Simulation summary

According to DFT-r2SCAN, the (101̄4) B2 Ca1 O6 Ti1 surface (#148) has a surface energy per unit area of 0.8 J/m^2.
At the r²SCAN+rVV10 level, the (114) surface of LaZnPO (P4/nmm) shows a surface energy per unit area of 1.1 J/m^2.
At the DFT-r2SCAN level, the (110) N2 Sc1 Zr1 surface (#129) shows a surface energy per unit area of 1.5 J/m^2.
According to DFT-r2SCAN, the (111) Al2 Cs4 Hg3 In2 Te12 Zn1 surface (#15) has a surface energy per unit area of 0.3 J/m^2.
At the DFT-r2SCAN level, the (101) Li2 O3 Pt1 surface (#70) shows a surface energy per unit area of 1.6 J/m^2.
At the r²SCAN+rVV10 level, the (010) Br1 Cs2 N1 O3 surface (#62) (remark: perhaps lowered by a distortion) shows a surface energy per unit area of 0.3 J/m^2.
At the DFT-r2SCAN level, the (100) surface of CuAlS2 (Pna21) shows a surface energy per unit area of 0.6 J/m^2.
According to DFT-PBEsol, the (001) Cu1 Ge1 Mg2 Ni1 P1 surface (#25) (NM calculation) has a surface energy per unit area of 0.9 J/m^2.
At the DFT-r2SCAN level, the (110) Ba1 O6 Sn1 Sr1 Ti1 surface (#216) shows a surface energy per unit area of 1.3 J/m^2.
At the DFT-r2SCAN level, the (0001) surface of KTa(BO3)2 (R-3) (another cut) (remark: may be polar) shows a surface energy per unit area of 1.0 J/m^2.
At the r²SCAN+rVV10 level, the (112̄0) Al2 Bi1 In1 Sb2 surface (#156) shows a surface energy per unit area of 0.6 J/m^2.
According to r²SCAN+rVV10, the (111̄) As7 B55 Be1 Si7 surface (#1) (remark: may be polar) has a surface energy per unit area of 2.8 J/m^2.